When Co2Sb3 [R-3c] is calculated with r²SCAN+rVV10, the average DOS within approximately ±0.2 eV of the Fermi level is 0.778 states/eV per atom. We ran PBEsol on AlNbC2 [R-3m] and found that its average DOS within approximately ±0.2 eV of the Fermi level is 0.189 states/eV per atom and its Fermi velocity averaged over the Fermi surface is 6.736 10⁵ m/s. When a Bi2Pd(110) slab [Fm-3m] (7.2 Å thick film) is calculated with PBEsol, the average DOS within approximately ±0.2 eV of the Fermi level is 0.478 states/eV per atom. We ran r²SCAN on the (10-10) surface of Y2IrGa3 [P63/mmc] (9.4 Å film) and found that its average DOS within approximately ±0.2 eV of the Fermi level is 0.442 states/eV per atom. We ran LDA on a CoCuAl2(110) slab [Fm-3m] (8.2 Å thick film) and found that its average DOS within approximately ±0.2 eV of the Fermi level is 0.560 states/eV per atom. When a SnGe3(11-20) slab [R-3] (15.5 Å thick film) is calculated with BLYP, the average DOS within approximately ±0.2 eV of the Fermi level is 0.330 states/eV per atom. We ran PBEsol on a WRhPtNi(100) slab [I-4m2] (9.5 Å thick film) and found that its average DOS within approximately ±0.2 eV of the Fermi level is 1.020 states/eV per atom. We ran LDA on a CaAu2Al(100) slab [Pnma] (7.5 Å thick film) and found that its average DOS within approximately ±0.2 eV of the Fermi level is 0.497 states/eV per atom. When Ca5Pd4Ag [P4/mmm] is calculated with optB88-vdW, the average DOS within approximately ±0.2 eV of the Fermi level is 0.336 states/eV per atom. We ran MS0 on the (101) surface of W5Mo [P4/mmm] (12.0 Å film) and found that its average DOS within approximately ±0.2 eV of the Fermi level is 0.676 states/eV per atom. When a 2D slab of AgC2S2O6F6 [P-1] (2-layer-thick film) is calculated with LDA, the average DOS within approximately ±0.2 eV of the Fermi level is 0.129 states/eV per atom. When the (101) surface of Y5Cu4Al [P4/mmm] (10.1 Å film) is calculated with SG4 (remark: doubtful), the average DOS within approximately ±0.2 eV of the Fermi level is 0.935 states/eV per atom. We ran HSE06 on Y3Rh2NiIn3 [P-62m] and found that its average DOS within approximately ±0.2 eV of the Fermi level is 0.469 states/eV per atom. We ran HSE06 on a BaNiGa2(001) slab [Cmcm] (10.6 Å thick film) and found that its average DOS within approximately ±0.2 eV of the Fermi level is 0.456 states/eV per atom. When a (110) surface slab of MoP (thickness ≈ 8 Å, As substituted for the outermost P) is calculated with LDA, the average DOS within approximately ±0.2 eV of the Fermi level is 0.826 states/eV per atom. When MoNi4 [I4/m] is calculated with BEEF-vdW, the average DOS within approximately ±0.2 eV of the Fermi level is 1.030 states/eV per atom. When the (100) surface of B19 TiAu [Pmma] (13.8 Å film) is calculated with HSE06, the average DOS within approximately ±0.2 eV of the Fermi level is 0.475 states/eV per atom, the spin polarisation near the Fermi level is -2.43 % and the largest local spin magnetic moment μ_spin is 1.244 μB. When a 2D slab of Zr3TiSe8 [R-3m] (2-layer-thick film) is calculated with rev-vdW-DF2, the average DOS within approximately ±0.2 eV of the Fermi level is 0.102 states/eV per atom. When the (100) surface of Tm2Pd2In [P4/mbm] (3.8 Å film) is calculated with PBEsol (remark: doubtful), the average DOS within approximately ±0.2 eV of the Fermi level is 4.303 states/eV per atom. When a V3PtN(100) slab [C2/m] (17.6 Å thick film) is calculated with rev-vdW-DF2, the average DOS within approximately ±0.2 eV of the Fermi level is 0.878 states/eV per atom. When a TiMo2Al(110) slab [F-43m] (4.4 Å thick film) is calculated with r²SCAN, the average DOS within approximately ±0.2 eV of the Fermi level is 1.015 states/eV per atom. We ran PBEsol on a MoNi3(001) slab [Pmmn] (13.2 Å thick film) and found that its average DOS within approximately ±0.2 eV of the Fermi level is 0.804 states/eV per atom. When the (11-20) surface of Rb4PtAs2 [R-3m] (11.6 Å film) is calculated with r²SCAN, the average DOS within approximately ±0.2 eV of the Fermi level is 1.022 states/eV per atom. When a HfTiNiSi3(010) slab [Amm2] (7.4 Å thick film) is calculated with PBEsol, the average DOS within approximately ±0.2 eV of the Fermi level is 0.680 states/eV per atom.